{"formula": "Y2AgSe", "sg": "P63/mmc", "xc": "r2SCAN", "shear modulus [GPa]": 26, "Young's modulus [GPa]": 70}
{"formula": "La4Pb3", "sg": "I-43d", "xc": "r2SCAN+rVV10", "shear modulus [GPa]": 28, "Young's modulus [GPa]": 71}
{"formula": "LiSi3P3", "sg": "Pbam", "xc": "r2SCAN", "shear modulus [GPa]": 23, "Young's modulus [GPa]": 55}
{"formula": "CaCd2Sb2", "sg": "P-3m1", "xc": "r2SCAN+rVV10", "shear modulus [GPa]": 23, "Young's modulus [GPa]": 60}
{"formula": "Sc2Ir3Al", "sg": "Cmmm", "xc": "r2SCAN", "shear modulus [GPa]": 101, "Young's modulus [GPa]": 260}
{"formula": "FeGa2F9", "sg": "P-3m1", "xc": "r2SCAN+rVV10", "shear modulus [GPa]": 59, "Young's modulus [GPa]": 153}
{"formula": "SrCrReO6", "sg": "P312", "xc": "r2SCAN", "shear modulus [GPa]": 45, "Young's modulus [GPa]": 118}
{"formula": "CdSiN2", "sg": "I-42d", "xc": "r2SCAN+rVV10", "shear modulus [GPa]": 96, "Young's modulus [GPa]": 247}
{"formula": "Sr3RhSn3", "sg": "C2/m", "xc": "r2SCAN+rVV10", "shear modulus [GPa]": 23, "Young's modulus [GPa]": 59}
{"formula": "Fe8Zn", "sg": "I4/mmm", "xc": "r2SCAN", "shear modulus [GPa]": 55, "Young's modulus [GPa]": 149}
{"formula": "TaNb4B6", "sg": "Amm2", "xc": "r2SCAN", "shear modulus [GPa]": 218, "Young's modulus [GPa]": 521}
{"formula": "Zr31GeN32", "sg": "Pm-3m", "xc": "r2SCAN", "shear modulus [GPa]": 157, "Young's modulus [GPa]": 390}
{"formula": "stannite Cu2HgSiTe4", "xc": "PBEsol", "shear modulus [GPa]": 23, "Young's modulus [GPa]": 61}
{"formula": "HfTe", "sg": "P-6m2", "xc": "r2SCAN", "shear modulus [GPa]": 61, "Young's modulus [GPa]": 154}
{"formula": "Ag3Au5", "sg": "Cmmm", "xc": "r2SCAN+rVV10", "shear modulus [GPa]": 29, "Young's modulus [GPa]": 83}
{"formula": "KInS2", "sg": "P63/mmc", "xc": "r2SCAN", "shear modulus [GPa]": 26, "Young's modulus [GPa]": 67}
{"formula": "Fe2(C2O4)(HPO4)2·2H2O", "sg": "P-1", "xc": "r2SCAN+rVV10", "shear modulus [GPa]": 23, "Young's modulus [GPa]": 58}
{"formula": "CaRhGe3", "sg": "I4mm", "xc": "r2SCAN", "shear modulus [GPa]": 33, "Young's modulus [GPa]": 88}
{"formula": "Ca6BiO8", "sg": "Fm-3m", "xc": "r2SCAN", "shear modulus [GPa]": 64, "Young's modulus [GPa]": 158}
{"formula": "Ge2Se3", "sg": "P21/c", "experimental value": "Ge2Se3 (amorphous): shear modulus = 8.86 GPa (glass, listed for glass transition range)", "xc": "r2SCAN+rVV10", "shear modulus [GPa]": 15, "Young's modulus [GPa]": 38}
{"formula": "Mn8Si", "sg": "Fmm2", "xc": "r2SCAN", "shear modulus [GPa]": 58, "Young's modulus [GPa]": 141}
{"formula": "LaPd2Ga3", "sg": "P6/mmm", "xc": "r2SCAN", "shear modulus [GPa]": 50, "Young's modulus [GPa]": 131}
{"formula": "Cs3Mg2F7", "sg": "I4/mmm", "xc": "r2SCAN", "shear modulus [GPa]": 23, "Young's modulus [GPa]": 60}
{"formula": "BeCdSi2As4", "sg": "I-4", "xc": "r2SCAN", "shear modulus [GPa]": 46, "Young's modulus [GPa]": 115}